Calculated properties

1. triclinic MgSi (P-1, #2): RPBE near-Fermi-level density of states (DOS, window half-width ≈ 0.4 eV) 0.288 states/eV per atom
2. Al4Sb3N (P-43m): LDA (remark: doubtful) near-Fermi-level density of states (DOS, window half-width ≈ 0.4 eV) 0.322 states/eV per atom